At the DFT (r2SCAN) level, orthorhombic CaLaSi₃Zn (Fmmm) shows an ε2^inter(0.5 eV) of 60, an ε2^inter(0.75 eV) of 37, an ε2^inter(1 eV) of 28, an ε2^inter(1.25 eV) of 25, an ε2^inter(1.5 eV) of 17 and an ε2^inter(2 eV) of 9.1.